First-principles data

Formula & Symmetry & System & Functional & Remark & Result \\
\hline
K4ICl3 & Pm-3m & - & DFT-r2SCAN & - & density 2.298 g/cm3; nearest-neighbor distance averaged over all atoms 3.277 Å; a-axis length 6.554 Å; avg. distance from Cl to its 6 NNs 3.277 Å; avg. distance from I to its 6 NNs 3.277 Å \\
cubic Nb-Ir-Cu-Al compound NbIrCuAl(110) slab & No. 216 & thickness t = 8.7 Å & LAK & doubtful: it includes the strain energy of another functional's geometry & γ_surf 1.87 J m-2 \\
AuNiBi2 & P-3m1 & neutral Bi-on-Ni antisite, 36-atom cell, from the pure elements & DFT (LDA) & doubtful: it includes the strain energy of another functional's geometry & E_f 1.12 eV \\
orthorhombic lanthanum orthotantalate & - & carbon substituting for oxygen (site 1 of 4), 12.5% C doping & DFT-PBEsol & - & net spin magnetization integrated over the cell 2 μB; maximum local spin moment 1.013 μB \\
orthorhombic barium strontium rhodium hydride (BaSr3Rh2H10) & No. 25 & - & DFT-PBEsol & - & electron effective mass m* 0.61 mₑ \\
orthorhombic calcium scandium hafnium nitride (CaScHf2N4) & No. 74 & (110) slab, thickness t = 11.4 Å & DFT-PBEsol & - & γ_surf 1.29 J m-2 \\
orthorhombic Ba-Cu-Zn compound Ba2CuZn & No. 38 & - & DFT (LDA) & doubtful: it includes the strain energy of another functional's geometry & E_form 0.05 eV/atom \\
cubic Hf-Mn-Ga compound HfMn4Ga & No. 216 & neutral antisite gallium on the hafnium sublattice, 24-atom host supercell & DFT-r2SCAN & - & average outward movement of the atoms coordinating the defect site -0.036 Å; largest displacement magnitude among host-lattice atoms 0.072 Å \\
CaLa2Zn & P4mm & (110) surface, 12.9 Å film & DFT-HSE06 & - & calculated energy gap 0.00 eV \\
trigonal Mo2SeTe7Ti2 & No. 156 & bismuth substituting for tellurium (site 2 of 7), 1 in every 21 substituted & r²SCAN+SOC & - & D(E) averaged from about 0.4 eV below to about 0.4 eV above EF 0.381 states/eV per atom \\
AgHgSI & P212121 & (010) surface, 3.8 Å film & PET-OMat-S (machine-learned potential) & - & γ_surf 0.06 J m-2 \\
rhombohedral HgSeTeZn & No. 160 & - & r²SCAN-L & - & calculated E_LUMO − E_HOMO 0.051 eV \\
HfZrMoO6 & Cm & - & MACE-MPA-0+D3(BJ) (machine-learned potential) & - & B0 206 GPa \\
monoclinic Ta-V-Pt compound TaVPt2 & No. 12 & - & DFT-r2SCAN & - & atomic volume 15.2 Å³ per atom \\
orthorhombic tantalum iron silicide (TaFeSi) & No. 62 & (100) slab, thickness t = 12.2 Å & DFT-r2SCAN & doubtful & nearest-neighbor distance averaged over all atoms 2.409 Å; distance between the top and bottom atomic planes of the slab 12.20 Å; minimum nearest-neighbour distance 2.284 Å \\
orthorhombic B2CsO6Ta & No. 31 & - & DFT-r2SCAN & - & calculated widest band gap in the vicinity of the Fermi level 3.957 eV; calculated E_LUMO − E_HOMO 3.957 eV \\
rhombohedral Be3HgS3Te & No. 160 & - & DFT-HSE06 & - & electron effective mass m* 0.24 mₑ \\
Sr2RuNiSi2 & P-4m2 & - & DFT-PBEsol & - & calculated energy gap 0.00 eV \\
tetragonal copper zinc aluminum selenide (Cu2ZnAlSe4) & No. 121 & cadmium substituting for aluminum, 1 in every 4 substituted & r²SCAN+SOC & - & D(E) averaged from about 0.4 eV below to about 0.4 eV above EF 0.521 states/eV per atom \\
tetragonal cadmium tin sulfide (Cd2SnS4) & No. 82 & - & DFT-PBEsol & - & atomic volume 24.8 Å³ per atom \\
Li2CrCl4 & C2/c & K substituting for Li (6-fold site), 1 in 8 & ωB97X & not the ground state; doubtful & calculated widest band gap in the vicinity of the Fermi level 8.887 eV \\
SrY2O4 & Cmcm & - & DFT (LDA) & - & electron effective mass m* 0.69 mₑ \\
tetragonal Fe-Co-Pt-Ni compound Fe2CoPtNi2(110) slab & No. 99 & thickness t = 7.3 Å & DFT-HSE06 & - & calculated energy gap 0.00 eV \\
monoclinic ordered MgBr0.5I1.5 & No. 6 & - & DFT (LDA) & - & atomic volume 30.6 Å³ per atom \\